Computed values

The (101) surface of NiAu4Ag [P4/mmm] (11.1 Å film) was studied in DFT (LDA), where its density of states within about 0.2 eV of the Fermi level equals 0.738 states/eV per atom.
Within DFT-PBEsol, the (11-20) Au1 Cr1 Te2 surface [R-3m] (3.9 Å slab) is found to have a density of states within about 0.2 eV of the Fermi level of 0.398 states/eV per atom, a spin polarisation near the Fermi level of 100 % and a largest spin moment on one atom of 3.098 μB.
Within WC, the (11-20) Ag1 Au1 surface [P-6m2] (5.7 Å slab) is found to have a density of states within about 0.2 eV of the Fermi level of 0.360 states/eV per atom.
Al1 Cu1 Ni1 Zr1 [F-43m] was studied in HSE12s, where its density of states within about 0.2 eV of the Fermi level equals 0.288 states/eV per atom and its mean Fermi velocity equals 5.204 10⁵ m/s.
A (100) film of Pd1 Pt1 Zn4 (about 8 Å thick, orientation given in the ordered crystal's axes, with cadmium in place of the outermost zinc) was studied in DFT-HSE06, where its density of states within about 0.2 eV of the Fermi level equals 0.273 states/eV per atom.
the (110) As4 Ni1 Pd1 Sr2 surface [Amm2] (7.8 Å slab) was studied in HISS, where its density of states within about 0.2 eV of the Fermi level equals 0.344 states/eV per atom.
Ag4SbSe4 [C2/m] was studied in rMS-RPBEl (remark: doubtful), where its density of states within about 0.2 eV of the Fermi level equals 0.272 states/eV per atom.
The (001) surface of CaNi4Sn6 [I-42m] (9.4 Å film) was studied in SOGGA, where its density of states within about 0.2 eV of the Fermi level equals 0.524 states/eV per atom.
the (10-10) Cr2 Mo1 surface [P63/mmc] (4.1 Å slab) was studied in DFT-PBEsol, where its density of states within about 0.2 eV of the Fermi level equals 1.433 states/eV per atom.
the (101) plutonium ditelluride surface [P4/nmm] (7.8 Å slab) was studied in DFT (LDA), where its density of states within about 0.2 eV of the Fermi level equals 2.834 states/eV per atom, its spin polarisation near the Fermi level equals 99.21 % and its largest spin moment on one atom equals 5.001 μB.
Within mBEEF, a (10-10) film of Al3 Ca3 Pt1 Sn2 (about 12 Å thick, orientation given in the ordered crystal's axes, with magnesium in place of the outermost calcium) is found to have a density of states within about 0.2 eV of the Fermi level of 0.357 states/eV per atom.
Within DFT-HSE06, the (110) In2 Ir1 surface [Fm-3m] (6.7 Å slab) (remark: doubtful) is found to have a density of states within about 0.2 eV of the Fermi level of 0.428 states/eV per atom.